Computed values

We ran DFT (PBEsol) on orthorhombic MoTiN(100) surface (Imma) (4.1 Å thin film) and found that its density of states within about 0.2 eV of the Fermi energy is 0.990 states/eV per atom.
When Ta$_\text{Co}^{0}$ in cubic ordered Ta$_{0.5}$Nb$_{0.5}$Co$_{2}$ (F$\bar{4}$3m) (24-site supercell) is calculated with DFT (PBEsol) (remark: doubtful), the total spin moment m$_{s}$ of the cell is 0.001 μ_B and the max. atomic spin moment m$_{s}$ is 0.001 μ_B.
We ran DFT (PBEsol) on a (10$\bar{1}$0) slab of Sn$_{2}$CuAu (roughly 7 Å in thickness, outermost Sn sites occupied by In) and found that its density of states within about 0.2 eV of the Fermi energy is 0.423 states/eV per atom.
When a two-dimensional crystal of P-WCu$_{2}$S$_{4}$ (1 layer thick) is calculated with r2SCAN+D3(BJ), the formation energy per atom is -0.49 eV per atom.
When monoclinic Al$_{4}$GeO$_{8}$(001) surface (C2/m) (22.7 Å thin film) is calculated with LAK (remark: doubtful: it includes the strain energy of another functional's geometry), the surface energy is 1.69 J m⁻².
When orthorhombic GeSi$_{5}$(100) surface (Imm2) (H-capped slab of thickness 7.8 Å) is calculated with PBE0@PBE, the electron affinity χ is 2.86 eV.
When zinc blende BP(110) surface (F$\bar{4}$3m) (9.6 Å thin film) is calculated with DFT (PBE), the electron affinity χ is 5.07 eV.
We ran DFT (PBEsol) on V$_\text{Hg}^{0}$ in tetragonal CuBa$_{2}$HgO$_{4}$ (P4/mmm) (32-site supercell) (remark: doubtful) and found that its density of states within about 0.4 eV of the Fermi energy is 0.258 states/eV per atom.